Computed values

When a freestanding sheet of Hf2NbTe2 (space group I4/mmm, no. 139) (2 monolayers) is calculated with rev-vdW-DF2, the work function φ is 4.1 eV.
When the (010) surface of Al2AsGaP2 (space group Imm2, no. 44) (3.9 Å thick) is calculated with rev-vdW-DF2, the electron affinity is 3.8 eV.
We ran PBEsol+SOC on a (0001)-oriented slab of CoPd (approximately 8 Å thick, {111} in cubic notation, with ruthenium replacing the outermost palladium) and found that its net magnetization is 0.9 μB per atom.
We ran DFT-r2SCAN on a (10-10)-oriented slab of Cl3CoK (about 12 Å thick, orientation given in the ordered crystal's axes, with cesium in place of the outermost potassium) and found that its net magnetization is 0.6 μB per atom.
When a Li-for-Sc substitution in wolframite-type scandium orthoniobate (site fraction 1/8) is calculated with DFT-PBEsol, the net spin magnetic moment per cell is 1.999 Bohr magnetons and the max. atomic spin moment ms is 0.135 Bohr magnetons.
We ran PET-OMat-S (machine-learned potential) on the (10-10) surface of CaHgSn (space group P63mc, no. 186) (4.2 Å thick) and found that its γ_surf is 0.7 J/m2.
When the (10-10) surface of Sc3PtGa5 (space group P-62m) (5.7 Å film) is calculated with DFT-HSE06, the work function φ is 4.0 eV.
We ran DFT-PBEsol on iron monosilicide (space group Pm-3m, no. 221) and found that its volume is 10 Å³/atom.
When a Br-for-Cl substitution in a sheet of lithium hexachlorohafnate (site fraction 1/24) is calculated with DFT-r2SCAN, the substitutional energy is 0.5 eV.
We ran DFT-r2SCAN on a Ni-for-Fe substitution in FeMn3Si4Y2 (space group P-4m2, no. 115) (site fraction 1/4) and found that its DOS near EF (about ±0.4 eV) is 0.529 states/eV per atom, its spin polarization P close to the Fermi level is -7.88 %, its net spin magnetic moment per cell is 32.76 Bohr magnetons and its max. atomic spin moment ms is 2.861 Bohr magnetons.
We ran LAK on neutral Te on the Sb site (next to 2 Se and 4 Te) in a sheet of Sb2SeTe2 (20-atom host supercell, chemical potentials taken from the elemental phases) (remark: doubtful: it includes the strain energy of another functional's geometry) and found that its defect formation energy is 1.1 eV.
We ran DFT-HSE06 on the (100) surface of RhNi (space group I41/amd) (7.2 Å film) (remark: doubtful: it includes the strain energy of another functional's geometry) and found that its γ_surf is 2.5 J/m2.
We ran DFT-PBEsol on the (100) surface of Co2PtSi2 (space group P4/mbm, no. 127) (9.9 Å thick) and found that its net magnetization is 0.1 μB per atom.
We ran DFT (LDA) on a Mn-for-Co substitution in CoGaMo (space group F-43m, no. 216) (site fraction 1/8) (remark: doubtful: the moment doesn't fit the electron count, so bands are partly filled on this k-mesh) and found that its net spin magnetic moment per cell is 0.518 Bohr magnetons and its max. atomic spin moment ms is 0.289 Bohr magnetons.
We ran DFT-HSE06 on a neutral Si vacancy (site 1 of 2) in JBW zeolite silicon(IV) oxide (36-atom simulation cell) and found that its calculated largest Eg near the Fermi energy is 3.345 eV, its calculated highest occupied to lowest unoccupied eigenvalue gap is 0.440 eV, its net spin magnetic moment per cell is 4 Bohr magnetons and its max. atomic spin moment ms is 0.794 Bohr magnetons. When undoped SiO2 (quartz, P3121) is measured, the band gap is 9.0 eV (approximate).
When a neutral Bi vacancy in AsBiTe2Y4 (space group P2/m, no. 10) (32-atom host supercell, chemical potentials taken from the elemental phases) is calculated with DFT-r2SCAN, the defect formation energy is 3.1 eV.
When Sr2PbSnO6 (space group P21/c) is calculated with PBEsol+D3(BJ), the conduction-band effective mass is 0.52 m_e.
We ran HSE03 on Al7Fe9In5 (space group P1, no. 1) and found that its net magnetization is 1.0 μB per atom.
When the (001) surface of Ga2Al (space group P4/mmm) (12.2 Å film) is calculated with PET-MAD-S 1.6 (machine-learned potential), the γ_surf is 0.7 J/m2.
We ran DFT-HSE06 on a Cd-for-Ca substitution (next to 3 Ca, 1 Mg and 12 Pd) in Ca3MgPd8 (space group R3m, no. 160) (site fraction 1/12) (remark: doubtful: it includes the strain energy of another functional's geometry) and found that its substitutional energy is 1.3 eV.
When honeycomb layered Co2Na3O6Sb is calculated with PET-OMat-S (machine-learned potential) (remark: without LO-TO splitting), the top zone-centre optical mode is 579 1/cm.
When Al5Pt2Ta (space group Fmmm, no. 69) is calculated with DFT-HSE06, the calculated energy band gap is 0.0 eV.
When the (110) surface of IrTa8 (space group I4/mmm, no. 139) (6.8 Å thick) is calculated with DFT-PBEsol, the γ_surf is 2.9 J/m2.
When the (11-20) surface of ordered In0.5Ga0.5As (space group R-3m, no. 166) (3.9 Å thick) is calculated with r2SCAN+SOC (remark: doubtful: it includes the strain energy of another functional's geometry), the γ_surf is 0.4 J/m2.
We ran HSEsol on Cd5Mg2STe6 (space group Cm, no. 8) and found that its calculated largest Eg near the Fermi energy is 1.700 eV and its calculated highest occupied to lowest unoccupied eigenvalue gap is 1.700 eV.
We ran DFT-r2SCAN on a Sb-for-Bi substitution in bismuth orthotantalate (space group Pnc2, no. 30) (site fraction 1/4) and found that its substitutional energy is 0.4 eV.
We ran r2SCAN+rVV10 on the (010) surface of Mg2AgInSe4 (space group Cm) (10.6 Å film) and found that its VBM depth below vacuum is 5.6 eV.
We ran PBE0-1/3 on CsKMgS4Sn (space group I222, no. 23) and found that its excess enthalpy over a mechanical mixture of I-42m Cs2MgSnS4 and I-42m K2MgSnS4 is 9.783 meV per atom.
When ordered Ba0.5Sr1.5SnO4 (space group Amm2, no. 38) is calculated with SevenNet-0 (machine-learned potential), the volume is 16 Å³/atom.
When a neutral Sb vacancy in LiBaSb (space group P63/mmc) (24-atom cell, from the pure elements) is calculated with DFT-r2SCAN (remark: doubtful: it includes the strain energy of another functional's geometry), the defect formation energy is 4.3 eV.
When a Cd-for-Sn substitution in Nb2Sn3Zr3 (space group P63/mcm, no. 193) (site fraction 1/12) is calculated with DFT-HSE06, the substitutional energy is 1.5 eV.
We ran DFT-PBEsol on a Pt-for-Co substitution in Co2Y2Zn (space group Immm, no. 71) (site fraction 1/12) (remark: doubtful: it relaxed to a cell whose proportions differ from the given one's by over 8%) and found that its substitutional energy is -1.9 eV.